Calculated properties

- a-SiO$_2$ terminated by OH at an areal density of 4.1 nm⁻², band of the O-H stretch of OH bonded to Si (2 modes per cell) at the reacting site after the step O-H* + O-HfBr3* → (O)2HfBr2* + HBr (earlier: HfBr4 binds at O-H and loses Br as HBr), 1.5 nm² surface cell: rev-vdW-DF2 (remark: not checked against measurements; one small patch, and a learned potential made the glass; the product may have lower forms) infrared intensity (per cell, field normal to the surface) 28 km/mol